{"compound": "trigonal AlInCu2Se4", "space_group": "P-3m1", "system": "[11-20] axis strained by +2.25%, remaining dimensions unchanged", "method": "GGA-PBE", "hole effective mass (harmonic mean over directions) [mₑ]": 0.662, "elastic strain energy [meV per atom]": 2.218, "uniaxial stress σ (positive in tension) [GPa]": 1.337}
{"compound": "monoclinic Hf4N4SO", "space_group": "Cm", "method": "SCAN", "hole effective mass (harmonic mean over directions) [mₑ]": 2.815}
{"compound": "orthorhombic TiZrBa2O6", "space_group": "Amm2", "method": "DFT-LDA", "remark": "doubtful", "hole effective mass (harmonic mean over directions) [mₑ]": 1.198}
{"compound": "rhombohedral GaScN2", "space_group": "R-3m", "method": "GGA-PBE", "hole effective mass (harmonic mean over directions) [mₑ]": 0.672}
{"compound": "hexagonal La3SrAs3S", "space_group": "P-6m2", "method": "RPBE", "hole effective mass (harmonic mean over directions) [mₑ]": 0.348}
{"compound": "Sc2GeSiO7", "space_group": "Cm", "method": "GGA-PBEsol", "hole effective mass (harmonic mean over directions) [mₑ]": 3.024}
{"compound": "trigonal GaScCu2O4", "space_group": "P-3m1", "method": "AM05+U", "hole effective mass (harmonic mean over directions) [mₑ]": 3.024, "G_Hill [GPa]": 47.67, "VRH Young's modulus [GPa]": 129.1, "C11 [GPa]": 211.8, "C12 [GPa]": 78.21}
{"compound": "monoclinic GeSiN2O", "space_group": "Cm", "system": "-2% strain applied along the [100] axis", "method": "GGA-PBE", "remark": "doubtful", "hole effective mass (harmonic mean over directions) [mₑ]": 3.284}
{"compound": "TaNO", "space_group": "C2/m", "system": "+0.8% biaxial strain in the (001) plane", "method": "GGA-PBEsol", "remark": "doubtful", "hole effective mass (harmonic mean over directions) [mₑ]": 1.124}
{"compound": "hexagonal Sr2Br3I", "space_group": "P-6m2", "system": "biaxial ε_∥ = +2.25%, (10-10) plane", "method": "GLLB-SC", "hole effective mass (harmonic mean over directions) [mₑ]": 2.867}
{"compound": "rhombohedral AlLuO3", "space_group": "R3c", "method": "GGA-PBEsol", "remark": "doubtful", "hole effective mass (harmonic mean over directions) [mₑ]": 0.895}
{"compound": "monoclinic In2ScYN4", "space_group": "P2/m", "method": "GGA-PBEsol", "remark": "doubtful", "hole effective mass (harmonic mean over directions) [mₑ]": 0.414}